DFT results

compound, symmetry, case, functional, remark, ¹⁴N quadrupole coupling constant e²qQ/h [MHz], nuclear quadrupole coupling asymmetry η
wurtzite aluminum nitride, -, "Ni_Al, charge -2, spin 1/2, about Cs symmetry, nucleus: N with 3 Al at 1.81 to 1.83 Å and 1 Ni at 2.07 Å, 2.07 Å from the atom with the most spin, mean of 2 alike", HSE06, "the sign means little, as η is near 1", 0.42, 0.91
h-boron nitride, P6₃/mmc, "Be_B, at the measured lattice, charge 0, spin 1/2, about C2v symmetry, nucleus: N with 3 B at 1.44 to 1.47 Å, 4.45 Å from the atom with the most spin", HSE06, "the sign means little, as η is near 1", 0.34, 0.92